DFT results

BiSb3I12 (R3) was studied in hybrid DFT (HSE06) (remark: doubtful: it includes the strain energy of another functional's geometry), where its excess enthalpy over a mechanical mixture of R-3 BiI3 and R-3 SbI3 equals 0.492 meV/atom.